First-principles data

crystal, space group, system, functional, wavenumber below which modes carry 50% of the heat in a polycrystal with 100 nm grains [cm⁻¹], wavenumber below which modes carry 90% of the heat in a polycrystal with 100 nm grains [cm⁻¹]
Sr2ZnGe2O7, P-421m, at 300 K, DFT (r2SCAN), 61, 385
orthorhombic CaSr2S3, "Immm, #71", T = 300 K, r2SCAN+rVV10, 91, 168
orthorhombic MnNiMg14O16, "Pmmm, #47", T = 300 K, r2SCAN+U, 166, 381
tetragonal SnMg2SiAs4, "I-4, #82", T = 600 K, r2SCAN+rVV10, 52, 126